Calculated properties

TaCr3Si4 (R3); revPBE; computed band gap 0.0 eV
Mg3ZnS4 (Cmmm), under 6 GPa; HSE06 hybrid DFT; computed band gap 2.5 eV
Zn2SnGeO6 (R3); DFT-LDA; computed band gap 1.4 eV
Mg3CuO4 (Pm-3m); HSE06 hybrid DFT; computed band gap 0.0 eV
NaFeH4 (Cmmm); DFT-LDA; computed band gap 0.0 eV
Ru4Ge3Si (R3), +1% biaxial strain in the (0001) plane; mBJ; computed band gap 0.2 eV
AgAlO2 (P63/mmc), +1% biaxial strain in the (0001) plane; PBE+D3(BJ); computed band gap 1.5 eV [lab value: unstrained AgAlO2 (β, cristobalite type): band gap = 2.95 eV]
Fe7Ge4 (P-6m2); WC; computed band gap 0.0 eV
α-tin selenide (Pnma), +0.75% strain applied along the [010] axis; PBE0@PBE (remark: doubtful: the k-points may have missed a band edge, or a crossing of bands); computed band gap 1.8 eV [lab value: unstrained SnSe (B29, Pnma): band gap = 0.88 eV]
NbPtS2Se2 (C2/m), cell parameters taken from TiPtS2Se2; rev-vdW-DF2; computed band gap 0.0 eV
L10 AuAg (P4/mmm); revTPSS; computed band gap 0.0 eV
alpha-cristobalite GeO2 (P41212), +1.6% biaxial strain in the (110) plane; DFT (PBEsol); computed band gap 3.4 eV [lab value: unstrained GeO2 (rutile, P42/mnm): optical gap = 5.35 eV (direct-allowed transition)]